Simulation summary

With transition-state theory on r2SCAN+rVV10 (no better than guessing on published processes), we obtain for the initial uptake of MoOF4 after the inhibitor acetylacetone (enol) (100 Pa; a full layer wherever it stays) on bare Mo(110) versus amorphous SiO2 with 4.1 OH per nm² (precursor at 10 Pa) (remark: this method missed its lab check on sticking probabilities; first steps on ideal surfaces, not a film's selectivity; one patch of a glass that a learned potential made; the limits are for a further step that takes 1 s or no time; the slab has a lower form; this approach missed its lab check on selectivity; uptake on Mo(110) is rough) a lower limit of log10 of the uptake rate on Mo(110) over that on SiO2 (250 °C) of -6.0, a lower limit of log10 of the uptake rate on Mo(110) over that on SiO2 (400 °C) of -7.8, a lower limit of log10 of the uptake rate on Mo(110) over that on SiO2 (550 °C) of -8.8, a upper limit of log10 of the uptake rate on Mo(110) over that on SiO2 (250 °C) of 0.0, a upper limit of log10 of the uptake rate on Mo(110) over that on SiO2 (400 °C) of -0.4 and a upper limit of log10 of the uptake rate on Mo(110) over that on SiO2 (550 °C) of -0.2.